First-principles data

| Crystal | Space group | Case | Method | Result |
|---|---|---|---|---|
| BaZnAs2O7 | P21/c | electrons | HSE06 + spin-orbit coupling | Seebeck coefficient S at T = 900 K and doping concentration 1e+18 cm⁻³ -532 uV/K; Seebeck coefficient S at T = 900 K and doping concentration 1e+19 cm⁻³ -335 uV/K; Seebeck coefficient S at T = 900 K and doping concentration 1e+20 cm⁻³ -153 uV/K |
| orthorhombic LiP$_{5}$ | #33 | conduction electrons | r²SCAN + spin-orbit coupling | Seebeck coefficient S at T = 900 K and doping concentration 1e+18 cm⁻³ -681 uV/K; Seebeck coefficient S at T = 900 K and doping concentration 1e+19 cm⁻³ -483 uV/K; Seebeck coefficient S at T = 900 K and doping concentration 1e+20 cm⁻³ -291 uV/K; Seebeck coefficient S at T = 900 K and doping concentration 1e+21 cm⁻³ -132 uV/K |